DFT results

crystal & space group & functional & remark & result \\
\hline
HfCo$_{3}$B & Pm$\bar{3}$m & HSE06 & without LO-TO splitting & highest zone-center phonon frequency 679 cm-1 \\
Cd4Hg4S7Se & P3m1 & LDA & doubtful: it includes the strain energy of another functional's geometry & formation energy -0.4 eV/atom \\
Sc$_{6}$In$_{3}$PN$_{2}$ & C2/m & PET-OMat-S (machine-learned potential) & - & shear modulus (Hill average) 53.62 GPa; Young's modulus (Hill average) 131.9 GPa; highest zone-centre vibration of the computed cell 441.7 cm⁻¹; energy of mixing from Sc2InN and Sc2InP in the R-3m structure 38.07 meV/atom; Poisson's ratio (Hill average) 0.230; longitudinal speed of sound in a polycrystal 5.573 km/s \\
NbTiZnIn & P4mm & HSE06 & - & elastic constant C13 84.28 GPa; elastic constant C33 192.0 GPa; elastic constant C44 97.81 GPa; Poisson's ratio (Hill average) 0.280; longitudinal speed of sound in a polycrystal 5.310 km/s; transverse speed of sound in a polycrystal 2.936 km/s \\